Simulation summary

crystal & symmetry & system & method & remark & result \\
\hline
ZrTi$_{3}$S$_{8}$ & Cmmm & - & GGA-PBE & - & formation energy per atom -1.24 eV atom⁻¹ \\
ZrTiSe2Te2 & P2/m & -2.4% biaxial strain in the (001) plane & PBE+D3(BJ) & - & atomic volume 23.7 Å³/atom \\
Ge$_{2}$Si$_{5}$ & Cm & under an applied pressure of 3 GPa & HSE06 & - & theoretical E$_{g}$ (direct) 1.244 eV \\
Pb$_{4}$SnS$_{4}$Te & R3m & - & HSE03 & - & theoretical E$_{g}$ (direct) 0.493 eV \\
SnC$_{3}$ & P$\bar{4}$m2 & - & HSE06@PBE & - & theoretical E$_{g}$ (direct) 1.472 eV \\
SnSi$_{2}$ & I4/mmm & - & LDA & - & formation energy per atom 0.41 eV atom⁻¹ \\
Cr$_{2}$In & I4/mmm & - & LAK & - & atomic volume 15.0 Å³/atom \\
LiAuO & Fddd & under an applied pressure of 5 GPa & r²SCAN & - & atomic volume 12.1 Å³/atom \\
CsLiNb2S6 & R32 & - & vdW-DF-C09 & doubtful: it includes the strain energy of another functional's geometry & formation energy per atom -1.17 eV atom⁻¹ \\
ZnCd$_{3}$O$_{4}$ & P$\bar{4}$3m & under uniaxial strain of +2.25% in the [001] direction & r²SCAN & - & D$_{calc}$ 6.364 g/cm³; average distance from each atom to its closest neighbor 2.069 Å; minimum first-shell coordination distance d$_{min}$ of Cd 2.204 Å; longest Cd bond length in the first coordination shell 2.206 Å; mean transverse normal strain -1.052 % \\
Cd$_{4}$Zn$_{2}$S$_{3}$Se$_{3}$ & P$\bar{3}$m1 & - & GGA-PBE & - & theoretical band gap 0.00 eV \\
GeSb$_{2}$Se$_{4}$ & - & two-dimensional crystal & GGA-PBEsol & - & average distance from each atom to its closest neighbor 2.755 Å; thickness t measured between outermost atomic centres 10.29 Å; unit-cell parameter a 3.942 Å; average distance from the Se site to its first coordination shell 2.857 Å \\